Simulation summary

We ran DFT-PBEsol on HfTiW2Mo2 [Imm2] and found that its mean density of states in a window of roughly ±0.2 eV centred on E$_F$ is 0.488 states/eV per atom. We ran rigid-ion Morse (force field) on ZrO2 [P42/nmc] (remark: doubtful: the result may have an error that comes from the set-up or the analysis) and found that its lowest zone-center optical phonon frequency (negative if imaginary) is 211.4 1/cm. We ran DFT-HSE06 on a sheet of WS2 (+1.5% biaxial strain in its plane) and found that its ionisation energy is 6.09 eV. When TiMo$_3$ [R$\bar{3}$m, No. 166] is calculated with DFT-PBEsol, the mean density of states in a window of roughly ±0.2 eV centred on E$_F$ is 0.788 states/eV per atom, the avg. Fermi velocity v$_F$ is 5.467 10⁵ m/s, the polarization-averaged intraband plasma energy is 7.220 eV, the unscreened plasma energy in the basal plane is 6.750 eV, the Drude plasma energy ħω_p along the c axis is 8.079 eV and the direction-averaged ρλ is 6.610 10⁻¹⁶ Ω m².